Computed values

* Ba3ZrSn2O9 in #164: PBEsol VRH shear modulus G 95.63 GPa, isotropic Young's modulus in the Voigt–Reuss–Hill (VRH) scheme 238.3 GPa, C11 281.6 GPa, C12 91.60 GPa, C13 95.53 GPa
* Zn6ZrO8 in #225: PBEsol+U+D3(BJ)-ATM static relative permittivity 24.2